DFT results

| formula | system | theory | remark | result |
|---|---|---|---|---|
| amorphous oxide of In and Ga in the atomic ratio 1:5 | O atom (neighbours Ga at 1.86 Å (which has 5 O), Ga at 1.87 Å (4 O), Ga at 1.90 Å (5 O); 3.82 Å from the defect) at an O vacancy (charge 0; the missing O was bonded to 3 Ga; nearest metals Ga at 1.5 Å, Ga at 1.8 Å, Ga at 2.1 Å, Ga at 3.2 Å and Ga at 3.5 Å) | LAK on r²SCAN geometries | such values missed their lab check; a learned potential made the glass | quadrupole coupling C_Q of ¹⁷O 4.78 MHz; field-gradient asymmetry η 0.56 |
| non-crystalline InGaZnO4 | O atom (bonded to 2 In and 1 Ga; 3.07 Å from the defect) at an O vacancy holding one H (charge -1; as H on metal; the missing O was bonded to 2 In and 1 Zn; nearest metals In at 1.9 Å, Zn at 2.2 Å, In at 2.2 Å, Ga at 3.3 Å and Ga at 3.6 Å) | LAK on r²SCAN geometries | such values missed their lab check; a learned potential made the glass; it may ionize in a larger cell; metals trap two of the electrons, and in HSE06 such forms are almost never as stable as charge +1; includes a lasting rearrangement of the glass | quadrupole coupling C_Q of ¹⁷O 4.81 MHz |